Task: estimate the r2SCAN on HSE06 geometries result for Sb_Al in sapphire (alumina) (charge +1, spin 1/2, about C3 symmetry, nucleus: Al with 6 O at 1.84 to 1.98 Å, 3.25 Å from the atom with the most spin, mean of 3 alike) (remark: this charge is never the stable one; the isotropic part lacks core polarization).
Answer: isotropic ²⁷Al HFCC -3.24 MHz and ²⁷Al dipolar hyperfine coupling b (A∥ = a_iso + 2b) 0.44 MHz

Q: What does PBEsol on HSE06 geometries give for N on Al's site in wurtzite AlN (P63mc) (charge -3, spin 1/2, about C1 symmetry, nucleus: Al with 5 N at 1.83 to 2.17 Å, 1.97 Å from the atom with the most spin) (remark: the isotropic part lacks core polarization)?
A: The isotropic ²⁷Al HFCC is -11.6 MHz and the ²⁷Al dipolar hyperfine coupling b (A∥ = a_iso + 2b) is 0.54 MHz.